When a slab cut parallel to the (100) plane of O2 Zr1 (thickness ≈ 7 Å, Se substituted for the outermost O) is calculated with r2SCAN meta-GGA (remark: doubtful), the work function φ is 4.18 eV.

We ran DFT (PBE) on the (100) surface of ZrTiSi2 (space group Pmn21) (3.7 Å film) and found that its work function φ is 3.78 eV.